First-principles data

Q: What does PBEsol give for the (001) surface of Zr6NbRh5 (Immm) (film 13.7 angstroms in thickness)?
A: The γ_surf is 1.75 J/m².

Q: What does HISS give for a Br(S) center in MgAg2TiS4 (I-4) (1-in-16 replacement)?
A: The computed largest energy gap near the Fermi level is 2.473 eV, the computed E_LUMO − E_HOMO is 2.473 eV, the total spin moment ms of the cell is 1 μB and the highest spin magnetic moment among all atomic sites is 0.855 μB.

Task: estimate the MACE-MPA-0 (machine-learned potential) result for the (110) surface of MgY2Te4 (C2/m) (film 12.2 angstroms in thickness).
Answer: γ_surf 0.45 J/m²

Q: What does r2SCAN give for the (110) surface of Ti4Fe5Al (P4/mmm) (8.2 Å film) (remark: doubtful)?
A: The vacuum work function is 4.49 eV.

Task: estimate the PBEsol result for the (10-10) surface of In2AlPAs2 (P-3m1) (film 10.0 angstroms in thickness).
Answer: γ_surf 0.70 J/m²

Q: What does HSE06 give for Al3In2GaP4As2 (Cm)?
A: The energy relative to the composition-weighted average of In5GaP4As2 and Al5GaP4As2 in their Cm forms is 11.14 meV atom⁻¹.

Task: estimate the MACE-MPA-0 (machine-learned potential) result for BaAlGa3O7 (P6_3).
Answer: speed of sound (shear waves, polycrystal) 3.578 km s⁻¹ and Debye temperature ΘD from the average sound velocity 506.0 K

Q: What does N12 give for SrCaAl2O5 (Cm) (remark: doubtful: it includes the strain energy of another functional's geometry)?
A: The ΔEf is -2.93 eV/atom.

Q: What does PBEsol give for a Va(Sn)^× center (site 2 of 3) in Sr2InRh3Sn4 (P-4m2) (30-atom simulation cell, with respect to the elemental phases)?
A: The energy of formation is 2.61 eV.

Task: estimate the PBEsol result for the (11-20) surface of IrF3 (R-3c) (film 7.4 angstroms in thickness).
Answer: VBM depth below vacuum 6.77 eV

Task: estimate the HSEsol result for an ultrathin sheet of AgCrO3F (C2/m) (2L).
Answer: VBM depth below vacuum 8.83 eV

Q: What does PET-OMat-S (machine-learned potential) give for a Ti(Sb)^× center in Hf3Ti7Ga3Sb3 (P-62m) (32-atom simulation cell, with respect to the elemental phases)?
A: The energy of formation is 1.80 eV.

Q: What does r2SCAN give for the (100) surface of MgHg2SSe2 (Cmc2_1) (film 12.7 angstroms in thickness)?
A: The γ_surf is 0.18 J/m².

Q: What does HISS give for SmRh2Ge2 (I4/mmm)?
A: The near-Fermi-level density of states (DOS, window half-width ≈ 0.2 eV) is 0.269 states/eV per atom, the degree of spin polarisation around EF is 22.77 % and the highest spin magnetic moment among all atomic sites is 5.860 μB.

Task: estimate the vdW-DF-cx result for the (010) surface of NiWO4 (P2_1/c) (film 9.3 angstroms in thickness) (remark: doubtful: it includes the strain energy of another functional's geometry).
Answer: γ_surf 1.04 J/m²

Q: What does HISS give for an ultrathin sheet of CoC4N2H4Cl2 (Cmmm) (3L)?
A: The computed band gap is 3.11 eV.